Simulation summary

r²SCAN run on LaCo2AlC (space group Cmcm) finished: average Bader volume of La = 19.5 Å3, average Bader volume of Co = 17.0 Å3, average Bader volume of Al = 9.9 Å3, average Bader volume of C = 12.3 Å3
r²SCAN run on CaMnB4 (space group Cmmm) finished: average Bader volume of Ca = 10.7 Å3, average Bader volume of Mn = 9.8 Å3, average Bader volume of B = 9.4 Å3
r²SCAN run on Cs2IrO2F4 (space group C2/m) finished: average Bader volume of Cs = 33.1 Å3, average Bader volume of Ir = 10.8 Å3, average Bader volume of O = 16.2 Å3, average Bader volume of F = 14.9 Å3
r²SCAN run on Y2Rh12Si7 (space group P-3) finished: average Bader volume of Y = 14.2 Å3, average Bader volume of Rh = 17.2 Å3, average Bader volume of Si = 10.7 Å3
r2SCAN+rVV10 run on Ca5P3 (space group I4/mcm) finished: average Bader volume of Ca = 15.4 Å3, average Bader volume of P = 38.0 Å3
r²SCAN run on Mn3Ir (space group P63/mmc) finished: average Bader volume of Mn = 11.7 Å3, average Bader volume of Ir = 21.3 Å3
r²SCAN run on sodalite (Na4Al3Si3O12Cl) finished: average Bader volume of Na = 9.5 Å3, average Bader volume of Al = 3.5 Å3, average Bader volume of Si = 2.8 Å3, average Bader volume of O = 19.6 Å3, average Bader volume of Cl = 46.4 Å3
r2SCAN+rVV10 run on C9H8Cl2O (space group P2_1/c) finished: average Bader volume of C = 9.8 Å3, average Bader volume of H = 6.2 Å3, average Bader volume of O = 16.8 Å3, average Bader volume of Cl = 31.1 Å3
r²SCAN run on LiHg3 (space group P63/mmc) finished: average Bader volume of Li = 4.1 Å3, average Bader volume of Hg = 27.3 Å3
r²SCAN run on K2(N3)I (space group P4/mbm) finished: average Bader volume of K = 21.5 Å3, average Bader volume of N = 15.1 Å3, average Bader volume of I = 54.0 Å3
r²SCAN run on Zr3Tc (space group Immm) finished: average Bader volume of Zr = 18.4 Å3, average Bader volume of Tc = 27.0 Å3
r2SCAN+rVV10 run on Fr2PdAs2 (space group Cmcm) finished: average Bader volume of Fr = 42.2 Å3, average Bader volume of Pd = 22.5 Å3, average Bader volume of As = 33.2 Å3
r²SCAN run on La2Mg12Ga7 (space group P-3) finished: average Bader volume of La = 25.8 Å3, average Bader volume of Mg = 8.1 Å3, average Bader volume of Ga = 44.5 Å3
r2SCAN+U+rVV10 run on YMnCl6 (space group C2) finished: average Bader volume of Y = 13.9 Å3, average Bader volume of Mn = 9.5 Å3, average Bader volume of Cl = 30.8 Å3
r2SCAN+rVV10 run on C3H7O8Yb (space group P-1) finished: average Bader volume of Yb = 11.8 Å3, average Bader volume of H = 3.4 Å3, average Bader volume of C = 5.7 Å3, average Bader volume of O = 16.0 Å3
r²SCAN run on Cu2MnSn (space group Fm-3m) finished: average Bader volume of Cu = 14.0 Å3, average Bader volume of Mn = 12.3 Å3, average Bader volume of Sn = 19.3 Å3
r²SCAN run on Co4MnSe8 (space group F-43m) finished: average Bader volume of Co = 10.4 Å3, average Bader volume of Mn = 14.2 Å3, average Bader volume of Se = 24.6 Å3
r2SCAN+U run on double perovskite Sr2NiTeO6 (space group C2/m) finished: average Bader volume of Sr = 15.7 Å3, average Bader volume of Ni = 8.6 Å3, average Bader volume of Te = 8.1 Å3, average Bader volume of O = 12.7 Å3
r2SCAN+rVV10 run on PbAt2 (space group R-3m) finished: average Bader volume of Pb = 28.0 Å3, average Bader volume of At = 52.8 Å3
r²SCAN run on CaMnGe3 (space group P6_3/mmc) finished: average Bader volume of Ca = 13.4 Å3, average Bader volume of Mn = 12.3 Å3, average Bader volume of Ge = 22.4 Å3
r2SCAN+rVV10 run on SrInI3 (space group Cmcm) finished: average Bader volume of Sr = 20.3 Å3, average Bader volume of In = 32.4 Å3, average Bader volume of I = 52.2 Å3
r²SCAN run on SrCa3Rh8 (space group R3m) finished: average Bader volume of Sr = 16.3 Å3, average Bader volume of Ca = 12.7 Å3, average Bader volume of Rh = 20.1 Å3
r2SCAN+rVV10 run on C12H17NO3 (space group P-1) finished: average Bader volume of C = 7.4 Å3, average Bader volume of H = 6.0 Å3, average Bader volume of O = 16.6 Å3, average Bader volume of N = 15.9 Å3
r²SCAN run on FePtCu (space group P21/m) finished: average Bader volume of Fe = 10.4 Å3, average Bader volume of Pt = 18.0 Å3, average Bader volume of Cu = 11.2 Å3